Crystal	Space group	System	Method	Remark	Result	experiment
MgO	F-43m	-	PET-OMAD-S (machine-learned potential)	-	longitudinal wave velocity of the polycrystalline aggregate 8.136 km/s; transverse sound velocity v$_t$ of the polycrystalline aggregate 4.218 km/s; θ$_D$ from the mean sound velocity 613.8 K	MgO (Fm-3m): transverse speed of sound = 5.9974 km/s; MgO (periclase, Fm-3m): Debye temperature = 946 K (single crystal); MgO (rock salt, Fm-3m): longitudinal speed of sound = 9.71 km/s (polycrystal)
ErCsS$_2$	No. 166	+2.4% biaxial strain in the (0001) plane	PBEsol	-	minimum optical phonon frequency ω$_{min}$ at the Γ point (imaginary modes negative) 55.33 cm⁻¹	-
PbAuNi$_2$	No. 225	-	PBEsol	without LO-TO splitting	ω$_{max}$(Γ) 177 cm⁻¹	-
ZnAgPd$_2$	No. 225	-	BEEF-vdW	-	volume per atom 16.0 Å^3/atom	-
Pt2Ni4AlGe5	I4/mmm	-	r²SCAN	-	calculated density 10.44 g/cc; average nearest-neighbour interatomic distance 2.559 Å; cell length a 4.190 Å; unit-cell edge length c 18.39 Å; mean Pt-site bond distance (CN = 14) 2.864 Å	-
VAgF$_6$	No. 12	-	r²SCAN	doubtful	conduction-band effective mass 3.43 m₀	-
Al$_4$AuPt$_5$Ca$_2$	No. 65	-0.75% uniaxial strain along [001]	CHGNet 0.3.0 (machine-learned potential)	-	volume per atom 18.4 Å^3/atom	-
HfTi$_4$C$_4$	No. 87	-	r²SCAN	-	volume per atom 11.8 Å^3/atom	-